Simulation summary

YNi2 [Cmcm, no. 63], (011)-oriented surface, spin-restricted
functional: r²SCAN
work function Φ: 3.39 eV

V4Rh [C2/m, no. 12], (110)-oriented surface
functional: r²SCAN
work function Φ: 4.18 eV

A15 triniobium aluminide [Pm-3n, no. 223], (321)-oriented surface
functional: GGA-PBEsol
work function Φ: 3.89 eV

Pt2In3Al [Ibam, no. 72], (201)-oriented surface
functional: r²SCAN
work function Φ: 4.44 eV

Ni2Pd3 [I4/mmm, no. 139], (107)-oriented surface
functional: r²SCAN
work function Φ: 4.71 eV

PtTe [R-3m, no. 166], (0001)-oriented surface
functional: r²SCAN
work function Φ: 4.73 eV

AcCoNi4 [P-6m2], (11-20) surface
functional: GGA-PBEsol
work function Φ: 3.75 eV

YFe2B2 [I4/mmm, no. 139], (103)-oriented surface
functional: GGA-PBEsol
work function Φ: 3.84 eV

SrV4N4 [I4/m, no. 87], (120)-oriented surface
functional: r²SCAN
work function Φ: 2.52 eV

ZrNb2N2 [P63/mmc, no. 194], (10-11)-oriented surface
functional: r²SCAN
work function Φ: 3.65 eV

Nb2BN [Cmcm], (010) surface
functional: r²SCAN
work function Φ: 2.85 eV

B14Se5 [P21/m, no. 11], (001)-oriented surface
functional: r2SCAN+rVV10
work function Φ: 5.84 eV